Simulation summary

r²SCAN gives AsC8La8Zn7 in Cm an average volume per atom of 20.2 Å³/atom.
HSE06 gives InP3O9 in Cc a min[E_CB2(k) − E_CB1(k)] for k near the CBM (HSE06, up to 5 eV) of 1.36 eV.